Computed values

At the PET-OMat-S (machine-learned potential) level, La2GaTe (space group P4/mmm) shows an elastic stiffness coefficient c44 of 11.12 GPa and a ν_VRH of 0.364. At the PET-OMAD-S (machine-learned potential) level, K₂H₂S (space group I4/mmm) shows an elastic stiffness coefficient c44 of 7.85 GPa, a ν_VRH of 0.272, a longitudinal sound velocity vl (polycrystalline) of 4.526 km/s, a transverse elastic wave velocity in the polycrystal of 2.533 km/s and an elastic Debye temperature θD of 311.5 K. According to PET-OMat-S+D3(BJ) (machine-learned potential), In₃Al₂P₃Sb₂ (space group R3m) has an elastic stiffness coefficient c44 of 23.89 GPa, a ν_VRH of 0.300, a Vickers hardness (empirical model) of 4.003 GPa, a longitudinal sound velocity vl (polycrystalline) of 4.517 km/s, a transverse elastic wave velocity in the polycrystal of 2.412 km/s and an elastic Debye temperature θD of 268.1 K. According to MACE-MPA-0 (machine-learned potential), Sr2Al3Ge (space group R-3m) has an elastic stiffness coefficient c44 of 31.52 GPa, a ν_VRH of 0.225, a longitudinal sound velocity vl (polycrystalline) of 4.769 km/s, a transverse elastic wave velocity in the polycrystal of 2.841 km/s and an elastic Debye temperature θD of 327.5 K. According to PET-OMat-S (machine-learned potential), MgMnPd₄Au₂N₂ (space group I4/mmm) (remark: not the ground state) has an elastic stiffness coefficient c44 of 46.08 GPa and a ν_VRH of 0.350. At the DFT (LDA) level, In3Ga2P2Sb3 (space group R3m) shows an elastic stiffness coefficient c44 of 25.78 GPa, a ν_VRH of 0.292, a Vickers hardness (empirical model) of 4.087 GPa, a longitudinal sound velocity vl (polycrystalline) of 4.120 km/s, a transverse elastic wave velocity in the polycrystal of 2.232 km/s and an elastic Debye temperature θD of 244.7 K. At the PET-MAD-S 1.6 (machine-learned potential) level, Ta2W4Nb (space group R-3m) shows an elastic stiffness coefficient c44 of 76.96 GPa, a ν_VRH of 0.311, a longitudinal sound velocity vl (polycrystalline) of 4.187 km/s, a transverse elastic wave velocity in the polycrystal of 2.194 km/s and an elastic Debye temperature θD of 285.5 K. According to MACE-MPA-0 (machine-learned potential), V₃Mo₃Sn₂ (space group R32) has an elastic stiffness coefficient c44 of 105.6 GPa, a ν_VRH of 0.297, a longitudinal sound velocity vl (polycrystalline) of 5.676 km/s, a transverse elastic wave velocity in the polycrystal of 3.047 km/s and an elastic Debye temperature θD of 402.0 K. According to MACE-MPA-0 (machine-learned potential), ZnB₂GeO₆ (space group R3̄) has an elastic stiffness coefficient c44 of 46.92 GPa, a ν_VRH of 0.288, a longitudinal sound velocity vl (polycrystalline) of 7.554 km/s, a transverse elastic wave velocity in the polycrystal of 4.119 km/s and an elastic Debye temperature θD of 655.0 K. According to DFT-PBEsol, LiBa2CuO4 (space group P4/mmm) has an elastic stiffness coefficient c44 of 48.48 GPa, a highest phonon frequency at q = 0 for the cell used in the calculation of 539.9 cm-1, a ν_VRH of 0.314, a longitudinal sound velocity vl (polycrystalline) of 4.982 km/s, a transverse elastic wave velocity in the polycrystal of 2.596 km/s and an elastic Debye temperature θD of 351.8 K. At the PET-MAD-S 1.6 (machine-learned potential) level, ScZn₂Ge (space group P4/mmm) shows an elastic stiffness coefficient c44 of 44.32 GPa, a ν_VRH of 0.286, a longitudinal sound velocity vl (polycrystalline) of 4.806 km/s, a transverse elastic wave velocity in the polycrystal of 2.630 km/s and an elastic Debye temperature θD of 343.5 K. At the DFT-HSE06 level, ScAgCuMg (space group F4̄3m) shows an elastic stiffness coefficient c44 of 44.24 GPa, a ν_VRH of 0.318, a longitudinal sound velocity vl (polycrystalline) of 4.612 km/s, a transverse elastic wave velocity in the polycrystal of 2.385 km/s and an elastic Debye temperature θD of 303.6 K. According to PET-OMAD-S (machine-learned potential), CsKAg₂Te₂ (space group P3̄m1) has an elastic stiffness coefficient c44 of 11.43 GPa, a ν_VRH of 0.251, a longitudinal sound velocity vl (polycrystalline) of 2.889 km/s, a transverse elastic wave velocity in the polycrystal of 1.666 km/s and an elastic Debye temperature θD of 171.0 K. According to PET-OMat-S (machine-learned potential), ZnGa₄As₄S (space group R3m) has an elastic stiffness coefficient c44 of 32.48 GPa, a ν_VRH of 0.246, a longitudinal sound velocity vl (polycrystalline) of 4.758 km/s, a transverse elastic wave velocity in the polycrystal of 2.761 km/s and an elastic Debye temperature θD of 319.8 K. According to PET-OMAD-S (machine-learned potential), Cd₂SnS₃ (space group P3̄m1) has an elastic stiffness coefficient c44 of 33.52 GPa, a ν_VRH of 0.321, a longitudinal sound velocity vl (polycrystalline) of 4.319 km/s, a transverse elastic wave velocity in the polycrystal of 2.220 km/s and an elastic Debye temperature θD of 268.5 K. At the DFT-PBEsol level, TiNi2Pb (space group Fm-3m) shows an elastic stiffness coefficient c44 of 48.85 GPa and a ν_VRH of 0.430. According to PET-OMat-S (machine-learned potential), LiSrP (space group R3̄m) has an elastic stiffness coefficient c44 of 7.97 GPa, a ν_VRH of 0.304, a longitudinal sound velocity vl (polycrystalline) of 4.539 km/s, a transverse elastic wave velocity in the polycrystal of 2.407 km/s and an elastic Debye temperature θD of 267.2 K. At the DFT-PBEsol level, Ba₃HgN₂O (space group P4/mmm) shows an elastic stiffness coefficient c44 of 24.10 GPa, a ν_VRH of 0.280, a longitudinal sound velocity vl (polycrystalline) of 3.875 km/s, a transverse elastic wave velocity in the polycrystal of 2.141 km/s and an elastic Debye temperature θD of 252.1 K. According to MACE-MPA-0 (machine-learned potential), Ti₃VC₂Si₂ (space group P3m1) has an elastic stiffness coefficient c44 of 129.0 GPa, a ν_VRH of 0.240, a longitudinal sound velocity vl (polycrystalline) of 8.247 km/s, a transverse elastic wave velocity in the polycrystal of 4.826 km/s and an elastic Debye temperature θD of 685.9 K. According to PET-OMat-S (machine-learned potential), NbTaAl₁₀ (space group P312) has an elastic stiffness coefficient c44 of 92.37 GPa, a ν_VRH of 0.208, a longitudinal sound velocity vl (polycrystalline) of 6.737 km/s, a transverse elastic wave velocity in the polycrystal of 4.089 km/s and an elastic Debye temperature θD of 530.5 K. At the SevenNet-0+D3(BJ) (machine-learned potential) level, SrReF6 (space group R-3) (remark: doubtful: it relaxed to a cell whose proportions differ from the given one's by over 8%) shows an elastic stiffness coefficient c44 of 13.93 GPa, a ν_VRH of 0.260, a longitudinal sound velocity vl (polycrystalline) of 2.149 km/s, a transverse elastic wave velocity in the polycrystal of 1.223 km/s and an elastic Debye temperature θD of 156.4 K. According to SevenNet-0 (machine-learned potential), LaRh₂AsP (space group I4mm) (remark: doubtful: it relaxed to a cell whose proportions differ from the given one's by over 8%) has an elastic stiffness coefficient c44 of 15.86 GPa, a ν_VRH of 0.411, a longitudinal sound velocity vl (polycrystalline) of 4.021 km/s, a transverse elastic wave velocity in the polycrystal of 1.562 km/s and an elastic Debye temperature θD of 200.1 K. At the DFT-r2SCAN level, MgTiIrIn (space group F4̄3m) shows an elastic stiffness coefficient c44 of 80.22 GPa, a ν_VRH of 0.360, a longitudinal sound velocity vl (polycrystalline) of 4.684 km/s, a transverse elastic wave velocity in the polycrystal of 2.187 km/s and an elastic Debye temperature θD of 287.5 K. According to MACE-MPA-0 (machine-learned potential), V₈SiGe₃ (space group P422) has an elastic stiffness coefficient c44 of 76.70 GPa, a ν_VRH of 0.325, a longitudinal sound velocity vl (polycrystalline) of 5.796 km/s, a transverse elastic wave velocity in the polycrystal of 2.955 km/s and an elastic Debye temperature θD of 411.9 K. At the GFN1-xTB (tight binding) level, In₂Ga₂AlP₅ (space group R3m) shows an elastic stiffness coefficient c44 of 28.77 GPa, a ν_VRH of 0.299, a Vickers hardness (empirical model) of 4.938 GPa, a longitudinal sound velocity vl (polycrystalline) of 5.412 km/s, a transverse elastic wave velocity in the polycrystal of 2.899 km/s and an elastic Debye temperature θD of 336.5 K. At the DFT-PBEsol level, KNaAg₂Se₂ (space group P3̄m1) shows an elastic stiffness coefficient c44 of 13.49 GPa, a ν_VRH of 0.295, a longitudinal sound velocity vl (polycrystalline) of 3.307 km/s, a transverse elastic wave velocity in the polycrystal of 1.782 km/s and an elastic Debye temperature θD of 205.2 K. According to DFT-PBEsol, Tl₂ZnF₄ (space group I4/mmm) has an elastic stiffness coefficient c44 of -1.17 GPa. At the PET-OMAD-S (machine-learned potential) level, BaZn₂AgGa (space group I4mm) shows an elastic stiffness coefficient c44 of 19.06 GPa, a highest phonon frequency at q = 0 for the cell used in the calculation of 174.0 cm-1, a ΔE_mix vs. I4mm BaZn₃Ga and I4mm BaAg₃Ga of -2.859 meV atom⁻¹, a ν_VRH of 0.364, a longitudinal sound velocity vl (polycrystalline) of 3.271 km/s and a transverse elastic wave velocity in the polycrystal of 1.514 km/s. At the Stillinger-Weber (force field) level, CdHg6Se7 (space group R3m) shows an elastic stiffness coefficient c44 of 18.25 GPa, a ν_VRH of 0.327, a longitudinal sound velocity vl (polycrystalline) of 3.163 km/s, a transverse elastic wave velocity in the polycrystal of 1.605 km/s and an elastic Debye temperature θD of 176.2 K. At the DFT (LDA) level, CuGaSn (space group F4̄3m) shows an elastic stiffness coefficient c44 of 23.58 GPa, a ν_VRH of 0.374, a longitudinal sound velocity vl (polycrystalline) of 3.972 km/s, a transverse elastic wave velocity in the polycrystal of 1.780 km/s and an elastic Debye temperature θD of 227.8 K. At the DFT-PBEsol level, Zn₂GeSiSb₄ (space group I4̄) shows an elastic stiffness coefficient c44 of 39.41 GPa, a highest phonon frequency at q = 0 for the cell used in the calculation of 328.7 cm-1, a ν_VRH of 0.264, a longitudinal sound velocity vl (polycrystalline) of 4.194 km/s, a transverse elastic wave velocity in the polycrystal of 2.374 km/s and an elastic Debye temperature θD of 260.3 K. According to SevenNet-0 (machine-learned potential), Au2In (space group I4/mcm) has an elastic stiffness coefficient c44 of 10.14 GPa, a ν_VRH of 0.421, a longitudinal sound velocity vl (polycrystalline) of 2.753 km/s, a transverse elastic wave velocity in the polycrystal of 1.018 km/s and an elastic Debye temperature θD of 123.2 K.